Simulation summary

With r²SCAN, we obtain for Zn2HgO3 (R-3m, #166) a mean electron mass of 0.25 m_e. Calculations on Na2SnF6 (P-31m, #162) with r²SCAN yield a mean electron mass of 0.66 m_e. With AM05, we obtain for BaBeSbH (P3m1, #156) a mean electron mass of 0.96 m_e. Calculations on Cd3Zn4Te7 (R3m, #160) with LDA yield a mean electron mass of 0.07 m_e. With LDA, we obtain for Cu2CdSiSeSTe2 (P1, #1) a mean electron mass of 0.08 m_e. Calculations on As4Se4IBr3 (Cm) with r2SCAN+D3(BJ) (remark: doubtful) yield a mean electron mass of 0.27 m_e. Calculations on Ga2TeSe (R3m, #160) with mBEEF yield a mean electron mass of 0.15 m_e. Calculations on NaRhSSe (R3m) with r²SCAN yield a mean electron mass of 0.34 m_e. With r²SCAN, we obtain for CsK2Nb3O9 (P3m1, #156) a mean electron mass of 1.24 m_e. Calculations on BeZnTe2 (P3m1) with GLLB-SC yield a mean electron mass of 0.36 m_e. With r²SCAN, we obtain for Mg2NBr (R3m, #160) a mean electron mass of 0.22 m_e. Calculations on K4SeSO6 (P3m1) with OFR2 yield a mean electron mass of 1.85 m_e.